{"formula": "Pd8Cu2In", "sg": "C2/m", "case": "(100) surface, 19.8 Å film", "xc": "HSE06", "remark": "doubtful: it includes the strain energy of another functional's geometry", "surface energy γ [J/m^2]": 1.5}
{"formula": "Sc2TiMnSi2", "sg": "P-4m2, No. 115", "case": "(0 0 1) facet, 21.1 Å film", "xc": "PBEsol", "D(E) averaged from about 0.2 eV below to about 0.2 eV above EF [states/eV per atom]": 0.877, "spin polarization near the Fermi level [%]": -8.22, "maximum spin magnetic moment on a single atom [μB]": 1.588}
{"formula": "YNbSi", "sg": "I4/mmm, No. 139", "case": "(1 0 0) facet, 7.9 Å film", "xc": "r2SCAN", "surface energy γ [J/m^2]": 1.9}
{"formula": "V2RhC", "sg": "P6_3/mmc, No. 194", "case": "(11-20) facet, 4.2 Å film", "xc": "PBEsol", "D(E) averaged from about 0.2 eV below to about 0.2 eV above EF [states/eV per atom]": 0.952}
{"formula": "TaNbV10", "sg": "C2/m, No. 12", "xc": "PBEsol", "density ρ [g/cm³]": 7.873, "avg. NN distance rNN [Å]": 2.531, "a-axis lattice constant [Å]": 8.555, "b lattice parameter [Å]": 6.025, "c-axis length [Å]": 6.754, "angle between the a and c axes of the conventional cell [degrees]": 108.4}
{"formula": "Ti4PdS8", "sg": "C2/m, No. 12", "case": "neutral native Pd interstitial, 26-atom cell", "xc": "HSE06", "D(E) averaged from about 0.4 eV below to about 0.4 eV above EF [states/eV per atom]": 0.214}
{"formula": "TaNbPd12Zn2", "sg": "I4/mmm, No. 139", "xc": "r²SCAN+SOC", "remark": "doubtful: it includes the strain energy of another functional's geometry", "excess enthalpy over a mechanical mixture of P4/mmm TaPd6Zn and P4/mmm NbPd6Zn [meV atom⁻¹]": 0.122}
{"formula": "rhombohedral barium bismuthate", "case": "Sr incorporated on the Bi sublattice (site 2 of 2), 1 in 8", "xc": "PBEsol", "D(E) averaged from about 0.4 eV below to about 0.4 eV above EF [states/eV per atom]": 0.100}
{"formula": "vacancy-ordered double perovskite Rb2SnBr6", "sg": "Fm-3m", "xc": "r²SCAN+SOC", "remark": "doubtful: it includes the strain energy of another functional's geometry", "ΔEf [eV atom⁻¹]": -1.5}
{"formula": "Y4As3Sb", "sg": "Cmmm, No. 65", "xc": "r2SCAN", "a-axis lattice constant [Å]": 8.391, "b lattice parameter [Å]": 11.85, "c-axis length [Å]": 4.178}
{"formula": "Ag4SiSe4", "sg": "Cm, No. 8", "case": "(0 1 0) facet, 4.4 Å film", "xc": "vdW-DF-cx", "electron work function [eV]": 5.3}
{"formula": "HgIrCl6", "sg": "C2, No. 5", "case": "2D sheet, 1 layer", "xc": "rev-vdW-DF2", "electron work function [eV]": 7.0}
{"formula": "LiBaBi", "sg": "P4/nmm, No. 129", "case": "neutral Ba monovacancy, 24-atom cell", "xc": "AM05", "calculated maximum bandgap in the neighbourhood of the Fermi energy [eV]": 0.425, "calculated HOMO-LUMO energy gap ΔEHL [eV]": 0.000}
{"formula": "La8Ir3PdAu4", "sg": "R-3m", "case": "neutral Ir vacancy, 32-atom cell, from the pure elements", "xc": "vdW-DF-C09", "remark": "doubtful: it includes the strain energy of another functional's geometry", "formation enthalpy [eV]": 1.7}
{"formula": "V2TiMoO8", "sg": "Cmm2, No. 35", "case": "(0 1 0) facet, 9.9 Å film", "xc": "r2SCAN", "D(E) averaged from about 0.2 eV below to about 0.2 eV above EF [states/eV per atom]": 0.183, "spin polarization near the Fermi level [%]": 99.59, "maximum spin magnetic moment on a single atom [μB]": 1.431}
{"formula": "Sc6Sb2P", "sg": "P-62m, No. 189", "case": "neutral Sb monovacancy, 27-atom cell", "xc": "vdW-DF3-opt1", "remark": "doubtful: the average over energy may be far from the value at the Fermi level itself, and can even change the other way", "D(E) averaged from about 0.4 eV below to about 0.4 eV above EF [states/eV per atom]": 1.236}
{"formula": "Cu2ZrS3", "sg": "C2/m, No. 12", "xc": "HISS", "calculated smallest direct gap [eV]": 1.976, "directional harmonic mean hole mass ⟨1/mh*⟩⁻¹ [m₀]": 0.780}
{"formula": "V5InBC", "sg": "Imm2, No. 44", "xc": "vdW-DF2", "D(E) averaged from about 0.4 eV below to about 0.4 eV above EF [states/eV per atom]": 0.703, "excess enthalpy over a mechanical mixture of Immm V5InC2 and Immm V5InB2 [meV atom⁻¹]": -5.557}
{"formula": "Si2GeSn", "sg": "Fmm2, No. 42", "case": "(1 1 0) facet, 13.0 Å film, hydrogen-capped", "xc": "r2SCAN", "distance between the slab's top and bottom atomic planes, not counting H [Å]": 12.30, "smallest separation between two non-hydrogen atoms [Å]": 2.344}
{"formula": "BaSrSe2O6", "sg": "R-3, No. 148", "case": "S incorporated on the Se sublattice, 1 in 8", "xc": "HSEsol", "calculated maximum bandgap in the neighbourhood of the Fermi energy [eV]": 5.484, "calculated HOMO-LUMO energy gap ΔEHL [eV]": 5.484}
{"formula": "copper pyrovanadate", "sg": "Fdd2, No. 43", "case": "(0 1 0) facet, 10.2 Å film", "xc": "WC", "remark": "not the ground state", "magnetic moment per atom [μB/atom]": 0.0}
{"formula": "Ti2WCu", "sg": "P4/mmm, No. 123", "case": "(1 1 0) facet, 6.7 Å film", "xc": "vdW-DF2", "electron work function [eV]": 4.2}
{"formula": "RhCu4Al5", "case": "(110) film, about 9 Å thick ({310} on the underlying cubic axes), with Ag for the outermost Cu", "xc": "MGGAC", "D(E) averaged from about 0.2 eV below to about 0.2 eV above EF [states/eV per atom]": 0.316}
{"formula": "Ti3PtSe6", "sg": "R-3, No. 148", "case": "neutral Se monovacancy, 30-atom cell", "xc": "r2SCAN", "D(E) averaged from about 0.4 eV below to about 0.4 eV above EF [states/eV per atom]": 0.553}
{"formula": "beta-bismuth trifluoride", "case": "(1 0 0) facet, 16.3 Å film", "xc": "HSE12s", "calculated smallest direct gap [eV]": 6.003}
{"formula": "MgCdSe2", "sg": "Cm", "case": "(010) surface, 6.4 Å film", "xc": "HISS+SOC", "calculated smallest direct gap [eV]": 3.270}
{"formula": "Cu2CdGeTe4", "sg": "I-42m, No. 121", "case": "Ni incorporated on the Cu sublattice, 1 in 8", "xc": "HSE06", "calculated maximum bandgap in the neighbourhood of the Fermi energy [eV]": 0.485, "calculated HOMO-LUMO energy gap ΔEHL [eV]": 0.485}
{"formula": "Zn2PBr", "sg": "I-42d, No. 122", "case": "Si incorporated on the P sublattice, 1 in 10", "xc": "HSE06", "calculated maximum bandgap in the neighbourhood of the Fermi energy [eV]": 1.820, "calculated HOMO-LUMO energy gap ΔEHL [eV]": 0.000, "net spin magnetization integrated over the cell [μB]": 1, "maximum spin magnetic moment on a single atom [μB]": 0.249}
{"formula": "Zr2Ru3NiSiGe2", "sg": "Pm", "xc": "PBEsol", "speed of sound (shear waves, polycrystal) [km s⁻¹]": 2.620, "Debye characteristic temperature from elastic data [K]": 355.2}
{"formula": "BaAuFeF6", "sg": "C2, No. 5", "xc": "HSE06", "remark": "doubtful: two programs disagree under PBEsol", "atomic volume [A^3/atom]": 18}
{"formula": "TaNb3Cr8", "sg": "P-4m2, No. 115", "xc": "r2SCAN", "calculated bandgap [eV]": 0.0}
{"formula": "GaMoO4F", "sg": "P4/nmm, No. 129", "xc": "PBEsol", "C13 [GPa]": 56.50, "C33 [GPa]": 134.3, "C44 [GPa]": 35.69, "Poisson's ratio (Hill)": 0.300, "longitudinal wave speed cL in a polycrystal [km s⁻¹]": 6.061, "speed of sound (shear waves, polycrystal) [km s⁻¹]": 3.239}